amorphous SiO2 surface with a coverage of 4.1 OH/nm², etch step (*O)Si(OH)3 + H2O(g) → *OH + Si(OH)4(g) (H2O breaking the last Si-O back bond; once the site has reacted with 2 H2O), reacting Si initially has O nearest neighbors at 1.62, 1.63, 1.63 and 1.63 Å and loses its bond to the one at 1.63 Å, 1.45 nm² cell by rev-vdW-DF2//r²SCAN+rVV10 (remark: r2SCAN+rVV10 missed its lab check on barriers; a higher saddle may lie on the way; one patch of a glass that a learned potential made; one site of one small amorphous model; the surface is metastable, as it has a lower form) → activation energy Ea with respect to the adsorbed reactant state 1.59 eV, transition state energy ETS referenced to the free reactants 0.94 eV, E(TS) − E(adsorbed products) 0.96 eV
H-covered Si(001)-2×1, reaction Ge2H6(g) + H* → GeH3* + GeH4(g) (exchange with a surface group; the molecule's Ge atom gives one of its own H atoms to the leaving group, and takes the surface's) at a surface Si atom, 2.36 nm² cell by HSE06-D3(BJ)//r²SCAN+rVV10 (remark: not checked against measurements; a lower path may exist) → energy barrier measured from the adsorbed state 1.88 eV, relative energy of the transition state (zero = separated reactants) 1.34 eV, reverse activation barrier measured from the adsorbed final state 1.84 eV, overall kinetic barrier for reaction and desorption (largest cumulative climb between any state and a later one) 1.88 eV